First-principles data

crystal  space group  system  theory  N(E) within ~0.4 eV of EF [states/eV per atom]
Sr2AuGa4Ge3  P-4m2, #115  Hg at the Au position, 1 in 4  HSE06 hybrid DFT  0.264
Ta4Al3  P6/mmm, #191  neutral N interstitial, 28-atom cell  r2SCAN+SOC  0.615